Computed values

We ran HSE06 on ordered InSe$_{0.75}$S$_{0.25}$ (space group #31) and found that its computed single-layer band gap is 2.02 eV.
We ran r2SCAN with HSE06 band edges on substitutional carbon on the oxygen site (C$_{O}$) in rutile GeO$_2$ (remark: further charges may be stable) and found that its ZPL energy for hole capture by the -1 charge state is 2.15 eV, its relaxation energy E$_{rel}$ (hole capture, initial charge -1) is 0.80 eV, its average vibrational quantum for hole capture by a center of charge -1 is 71 meV, its Huang–Rhys factor (lower bound) for hole capture in the -1 charge state is 11.4, its ΔE$_b$ (classical, nonradiative hole capture, q = -1) is 0.57 eV and its luminescence band maximum for radiative capture of a hole by the defect with charge -1 is 1.35 eV.
We ran r2SCAN+rVV10 on the In$_4$HgTe$_2$Se(001) surface (space group #10) (terminated by a half-occupied layer of HgTe, with 2 In beneath) and found that its mean tensile surface stress (τ$_{11}$ + τ$_{22}$)/2 is 0.1 N/m.
When the Ru$_3$W(001) surface (space group #25) (Ru-terminated, with Ru and W beneath) is calculated with r2SCAN, the electron work function is 4.7 eV.
When the Sn$_2$Dy$_2$O$_7$(110) surface (space group #227) (terminated by a half-occupied layer of O, with a half-occupied layer of DySn, a half-occupied layer of O and DySnO$_3$ beneath) is calculated with r2SCAN, the out-of-plane displacement of outer oxygen atoms (positive away from the slab centre) is -0.13 Å.
We ran r2SCAN on Ta$_3$LiO$_8$ (space group #14) and found that its closest Ta–O contact distance is 1.85 Å and its closest Li–O contact distance is 2.09 Å.
We ran r2SCAN on the ordered Ga$_{0.5}$Al$_{0.5}$N(010) surface (space group #26) (GaN-terminated, with AlN beneath) and found that its out-of-plane displacement of outer nitrogen atoms (positive away from the slab centre) is -0.04 Å and its out-of-plane displacement of outer gallium atoms (positive away from the slab centre) is -0.27 Å.
When the carbon-hafnium pair (C$_{O}$–Hf$_{Ga}$) in β-Ga$_2$O$_3$ (space group #12) is calculated with PBE0, the E$_{bind}$ ((C$_{O}$–Hf$_{Ga}$) (q = +1) formed from C$_{O}$ (q = 0) + Hf$_{Ga}$ (q = +1), positive if bound) is -0.52 eV and the E$_{bind}$ ((C$_{O}$–Hf$_{Ga}$) (q = -1) formed from C$_{O}$ (q = -2) + Hf$_{Ga}$ (q = +1), positive if bound) is 0.70 eV.